First-principles data

- Si–O bond cleavage in Si(OH)3-OSi(OH)3 (a cluster model of SiO2) by H3PO4 in aqueous solution, extra explicit waters: 3, etchant: 1 M, mechanism: associative: PBE0-D3(BJ)/SMD//B3LYP-D4 (remark: this method missed its lab check; in ωB97M-V/SMD it lies below a neighboring minimum, so is no barrier from that side) free energy of the Si–O bond-forming transition state TS1 relative to the isolated reactants at 25 °C 55.1 kJ/mol, G_rel of the 2nd TS (H transfer, 25 °C, reference: reactants at infinite separation) 62.0 kJ/mol, TS3 free energy vs. free reactants (Si-O bond rupture, 25 °C) 69.6 kJ/mol
- breakdown of CH3C(N)NC already adsorbed on Al/Co-terminated CoAl(110) into CH3CN* and CN*: RPBE//rev-vdW-DF2 (remark: not checked against measurements; the program warned about an electronic state) ΔE of reaction with adsorbates at infinite separation -0.17 eV
- Pt(111)/wz-Al0.67Sc0.33N(0001)/Pt(111) heterostructure under short-circuit conditions, film: 12 cation layers, single domain, alloy ordering: zigzag minority-cation chains, electrodes: FCC Pt strained to film, interfaces: abrupt: PBEsol on r2SCAN+rVV10 geometries (remark: the same calculation in r2SCAN+rVV10 missed its lab check; includes any change in the interface's bonding) change in electron Schottky barrier height on polarization reversal (P away from minus toward the electrode) -0.31 eV
- Al(N(CH3)2)(acac) adsorbed on Al-terminated θ-CuAl2(001), acac: acetylacetonate: rev-vdW-DF2 (remark: this method missed its lab check) formation energy referenced to solid Al and gas-phase CH4, H2O, NH3 and H2 3.17 eV
- an O vacancy holding one H in amorphous In-Ga-Zn oxide (In:Ga:Zn = 1:1:4), mean over 3 sites with 1 Ga + 2 Zn around the site, Fermi level at the conduction band minimum, against ½O2 and ½H2: hybrid DFT (HSE06) (remark: a learned potential made the glass; not checked against measurements) energy of formation for charge state +1 3.51 eV
- amorphous InGaZnO4 (cooled at 270 K/ps), 12 O atoms (those within 4 Å of the defect) at an O vacancy (charge 0; the missing O was bonded to 1 In, 1 Ga and 1 Zn; nearest metals Zn at 1.3 Å, Ga at 2.0 Å, In at 2.4 Å, Ga at 3.2 Å and Ga at 3.5 Å): DFT (r2SCAN) (remark: not checked against measurements; a learned potential made the glass) average initial-state O 1s BE shift vs. the same atoms in the defect-free cell 0.11 eV
- gas-phase Hf(OH)2 fragmentation yielding Hf(OH) and OH: r2SCAN-D4//ωB97X-D3(BJ) (remark: not checked against measurements) bond dissociation energy at 0 K 5.36 eV
- hydroxylated monoclinic ZrO2(-111), with 4.5 bridging OH per nm², reaction [C4H10O3P]H* + Hf(NMe2)4 → [C4H10O3P]Hf(NMe2)3* + HNMe2 (Hf(NMe2)4 = tetrakis(dimethylamido)hafnium) at a full inhibitor layer of butylphosphonic acid (bound by BuPO3H2 + OH* → PC4H10O3* + H2O; 4.5 per nm²), 1.33 nm² cell: r2SCAN+rVV10 (remark: not checked against measurements; a product has no bond to the surface, and might desorb; other bonds change too; the reference layer relaxed to a lower form) reaction energy with the products still adsorbed, referenced to the separated reactants -1.70 eV
- a-In-Ga-O (cation ratio In:Ga = 1:5), O atom (neighbours Ga at 1.84 Å (which has 4 O), Ga at 1.84 Å (3 O), In at 2.19 Å (6 O); 2.59 Å from the defect) at an O vacancy (charge +1; the missing O was bonded to 3 Ga; nearest metals Ga at 1.7 Å, Ga at 1.8 Å, Ga at 2.3 Å, Ga at 2.7 Å and Ga at 3.4 Å): LAK on r2SCAN geometries (remark: not checked against measurements; a learned potential made the glass; the structure isn't a minimum in HSE06; this form is never the stable one in HSE06) isotropic component of the ¹⁷O hyperfine tensor -51.8 MHz, smallest-magnitude principal value of the ¹⁷O hyperfine tensor -39.7 MHz, intermediate-magnitude ¹⁷O A-tensor principal component -40.3 MHz, ¹⁷O hyperfine principal value (largest in magnitude) -75.4 MHz
- IrMo3 in Pm-3n, structure optimized with r2SCAN: PBEsol + Boltzmann transport with a constant mean free path (remark: not checked against measurements; the lattice has imaginary phonons at 295 K in one or more functionals) relative resistivity change in a transverse magnetic field (orbital effect, averaged over three axes, B times mean free path of 100 T nm) 3.9 %, relative resistivity change in a transverse magnetic field (orbital effect, averaged over three axes, B times mean free path of 1000 T nm) 76 %, orbital LMR at B × MFP = 100 T nm (mean of three axes) 1.9 %, orbital LMR at B × MFP = 1000 T nm (mean of three axes) 20 %
- isolated neutral Mo–Cs atom pair, lowest-energy spin-unrestricted solution found: scalar-relativistic r2SCAN expectation value of S² at a separation of 0.8 Å 0.76, expectation value of S² at a separation of 0.9 Å 0.77, expectation value of S² at a separation of 1 Å 0.76, expectation value of S² at a separation of 1.1 Å 0.76, expectation value of S² at a separation of 1.2 Å 3.76, expectation value of S² at a separation of 1.3 Å 3.76
- Ru (0001), bare, tetrakis(dimethylamido)hafnium adsorbed on a full inhibitor layer of acetylacetone (enol) (bound by Hacac → C5H7O2* + ½ H2; 2.5 per nm²), lateral cell area: 1.57 nm²: r2SCAN+rVV10 (remark: not checked against measurements) molecular E_ads, negative for exothermic adsorption -0.98 eV
- a-In-Zn-O (cation ratio In:Zn = 1:5), In atom (bonded to 5 O; 3.84 Å from the defect) at an O vacancy holding one H (charge +1; as H on metal; the missing O was bonded to 1 In and 3 Zn; nearest metals Zn at 1.9 Å, Zn at 2.0 Å, In at 2.4 Å, Zn at 2.8 Å and Zn at 3.1 Å): LAK on r2SCAN geometries (remark: such values missed their lab check, which had only other elements; a learned potential made the glass) QCC C_Q for In-115 238 MHz
- 2×1-reconstructed Si(100) with both atoms of each dimer terminated by one H apiece, reaction B2H6 → B2H5* + H* (opening one of the surface's Si-Si bonds), lateral cell area: 1.18 nm²: rev-vdW-DF2//r2SCAN+rVV10 (remark: r2SCAN+rVV10 missed its lab check on barriers; a lower path may exist) activation energy from the adsorbed state 2.83 eV, ETS − E(separated reactants) 2.63 eV
- fragmentation of gaseous GeCl(OH)⁺ to Ge(OH)⁺ and a neutral Cl atom: ωB97M-V//ωB97X-D3(BJ) (remark: not checked against measurements) energy change on dissociation at 0 K 1.07 eV
- amorphous In-Ga-Zn oxide (In:Ga:Zn = 1:3:2), O atom (bonded to 1 In, 1 Ga and 1 Zn at 1.80 to 2.11 Å), defect-free, quenched sample 3: DFT (r2SCAN) (remark: such values missed their lab check; a learned potential made the glass) electric quadrupole coupling constant C_Q of the O-17 nucleus 5.17 MHz, EFG asymmetry parameter η 0.70
- monoclinic gallium oxide, copper at the gallium position, charge -1, spin 1/2, on the Ga site with 6 O at a mean 2.00 Å, about C1 symmetry, nucleus: O with 3 Ga at 1.84 to 2.02 Å and 1 Cu at 2.21 Å, 2.21 Å from the atom with the most spin: hybrid DFT (HSE06) isotropic part of the ¹⁷O hyperfine tensor -11.1 MHz, ¹⁷O anisotropic hfi parameter (A∥ − a)/2 -4.17 MHz, net spin within the atom's Voronoi cell 0.018 electrons, s-projected spin magnetization within the atom's PAW sphere 0.001 electrons, Np↑ − Np↓ in the atom's PAW sphere 0.017 electrons
- Cu2O(100) with 5.6 bridging OH per nm² (a model of copper's native oxide), reaction O-[C6H11]* + Hf(NMe2)4 → O-Hf(NMe2)3* + [C6H11]NMe2 (Hf(NMe2)4 = tetrakis(dimethylamido)hafnium) at a full inhibitor layer of 3-hexyne (bound by hexyne + H* → C6H11*; 2.8 per nm²), less one molecule per cell,, 1.43 nm² cell, gas at 10 Pa: transition-state theory on HSE06-D3(BJ)//r2SCAN+rVV10 (remark: not checked against measurements; an unconfirmed saddle; with estimated vibrations) log10 of the rate constant from the adsorbed state in s⁻¹ at 250 °C -10.4
- fluorinated m-HfO2(-111) at a coverage of 18.3 F atoms nm⁻², O atom (bonded to C; one of 5 alike) of intact adsorbed Mo(CO)6, surface coverage 0.76 nm⁻²: PBEsol ΔSCF on r2SCAN+rVV10 geometries (remark: its lab check passed, but had no case like this; the surface is metastable, as it has a lower form; a bond of the surface opens) O 1s XPS peak position on a binding-energy scale zeroed at the adsorbate-free surface's vacuum level and calibrated with one measured line 539.64 eV, O 1s relative binding energy (substrate line set to zero) 1.81 eV
- W (110), bare, reaction MoF6 → MoF5* + F* at a full inhibitor layer of bis(dimethylamino)dimethylsilane (bound by SiMe2(NMe2)2 → SiC4H12N* + C2H6N*; 1.3 per nm²), lateral cell area: 1.48 nm²: rev-vdW-DF2//r2SCAN+rVV10 (remark: not checked against measurements; other bonds change too; the inhibitors move aside, over an unknown barrier) reaction energy with the products still adsorbed, referenced to the separated reactants -3.56 eV
- isolated neutral Fe–Hg atom pair, zero of energy at infinitely separated atoms, lowest electronic state obtained: scalar-relativistic Hartree-Fock (remark: not checked against measurements) potential energy of interaction with the atoms 2.4 Å apart 1.384 eV, potential energy of interaction with the atoms 2.6 Å apart 0.811 eV
- an isolated pair of neutral Ar and Cs atoms, lowest electronic state found, relative to the separate atoms: scalar-relativistic ωB97M-V (remark: not checked against measurements) potential energy of interaction with the atoms 1.2 Å apart 96.42 eV, potential energy of interaction with the atoms 1.3 Å apart 68.76 eV, potential energy of interaction with the atoms 1.4 Å apart 50.17 eV, potential energy of interaction with the atoms 1.5 Å apart 36.74 eV, potential energy of interaction with the atoms 1.6 Å apart 27.18 eV, potential energy of interaction with the atoms 1.8 Å apart 14.96 eV
- amorphous In-Ga-Zn oxide (In:Ga:Zn = 1:2:1), O atom (bonded to 2 Ga and 1 Zn; 3.20 Å from the defect) at interstitial H (charge -1; as a hydroxyl; nearest metals Ga at 2.3 Å, Zn at 2.3 Å, In at 2.6 Å, Ga at 2.8 Å and Ga at 3.0 Å): HSE06 on r2SCAN geometries (remark: such values missed their lab check; a learned potential made the glass; it may ionize in a larger cell; metals trap two of the electrons, and in HSE06 such forms are almost never as stable as charge +1) electric quadrupole coupling constant C_Q of the O-17 nucleus 5.77 MHz
- the reaction SiCl3OC(CH3)(CHC(CH3)(O))* → SiCl2OC(CH3)(CHC(CH3)(O))* + Cl* on Co/Si-terminated CoSi(100): r2SCAN+rVV10//rev-vdW-DF2 (remark: not checked against measurements; a lower, chelated state may have been missed; the slab's lower magnetic state isn't used) ΔE of reaction with adsorbates at infinite separation -1.24 eV